Calculated properties

| Compound | Symmetry | Case | Method | Remark | Result |
|---|---|---|---|---|---|
| Pb3Ag2Zn2P4 | P-3m1, no. 164 | - | DFT (PBEsol) | - | DOS near EF (about ±0.4 eV) 0.179 states/eV per atom |
| Ag2SnSiTe4 | Ama2 | - | DFT (r2SCAN) | - | DOS near EF (about ±0.4 eV) 0.168 states/eV per atom |
| TaW3SSe7 | P3m1, no. 156 | -1.5% uniaxial strain parallel to [11-20] | rev-vdW-DF2 | - | DOS near EF (about ±0.4 eV) 0.228 states/eV per atom; strain energy 2.777 meV/atom; longitudinal stress in uniaxial tension (+) or compression (−) -2.729 GPa |
| Nb7Ni6 | R-3m, no. 166 | -1% uniaxial strain parallel to [1-100] | DFT (PBEsol) | - | DOS near EF (about ±0.4 eV) 1.002 states/eV per atom; strain energy 1.311 meV/atom; longitudinal stress in uniaxial tension (+) or compression (−) -2.723 GPa |
| Zn6Se5Te | P-3m1 | - | vdW-DF-C09 | - | DOS near EF (about ±0.4 eV) 0.181 states/eV per atom |
| Hf8Ni4As3P | Cm, no. 8 | (001)-plane biaxial strain: -0.75% | DFT (PBEsol) | - | DOS near EF (about ±0.4 eV) 0.643 states/eV per atom; strain energy 1.703 meV/atom; avg. in-plane stress (+ = tension) -2.294 GPa |
| Zr2MnCu | P4/mmm, no. 123 | ordered, space group P4/mmm, 67% unlike pairs | DFT (PBEsol) | - | DOS near EF (about ±0.4 eV) 0.977 states/eV per atom; E − E(P4/mmm order, 33% unlike pairs) 36.45 meV/atom |
| W2Re3S6Se4 | Cm, no. 8 | external pressure of 2 GPa | rev-vdW-DF2 | - | DOS near EF (about ±0.4 eV) 0.333 states/eV per atom |
| Sr2CaIrS6 | P21/c, no. 14 | - | optB88-vdW | - | DOS near EF (about ±0.4 eV) 0.640 states/eV per atom |
| AuNi2Sn3 | P63/mmc, no. 194 | - | MS1 | - | DOS near EF (about ±0.4 eV) 0.424 states/eV per atom |
| CoCu3Al8 | C222, no. 21 | - | LAK | doubtful | DOS near EF (about ±0.4 eV) 0.346 states/eV per atom |
| Mn2Fe2Al7 | C2/m, no. 12 | - | DFT (r2SCAN) | - | DOS near EF (about ±0.4 eV) 0.449 states/eV per atom; spin polarization near the Fermi level -34.84 %; largest atomic spin magnetic moment 2.635 μB |